compound, system, method, remark, I_IR per cell (E ⊥ surface) [km/mol]
a-SiO₂ surface at a coverage of 4.1 OH/nm², "band of the antisymmetric Si-C stretch of CH3 bonded to Si (mixed with the skeletal bend at Si bonded to two C and two O; rock of CH3 bonded to Si; one mode per cell) at the reacting site after the step O-H* + SiMe3(OEt) → O-SiMe2(OEt)* + CH4, 1.5 nm² cell", r2SCAN+rVV10, "not checked against measurements; one small patch, and a learned potential made the glass; the product may have lower forms", 2.5